Calculated properties

| Crystal | System | Method | Remark | Log10 of the uptake rate on W(110) over that on H-terminated SiC (150 °C) | Log10 of the uptake rate on W(110) over that on H-terminated SiC (250 °C) | Log10 of the uptake rate on W(110) over that on H-terminated SiC (350 °C) |
|---|---|---|---|---|---|---|
| bare W(110) versus 4H-SiC(0001), with one H on each top Si atom | initial uptake of tetrakis(dimethylamido)hafnium with no inhibitor, precursor partial pressure 10 Pa | transition-state theory on optB88-vdW//r²SCAN+rVV10 (no better than guessing on published processes) | r2SCAN+rVV10 missed its lab check on sticking probabilities; first steps on ideal surfaces, not a film's selectivity; this approach missed its lab check on selectivity; uptake on H-terminated SiC is rough; uptake on W(110) may be too high | 12.3 | 11.8 | 11.3 |